* gaseous Fe(OAc)2: ωB97M(2)//PBE0-D3(BJ) energy of the triplet relative to the quintet 20.7 kJ/mol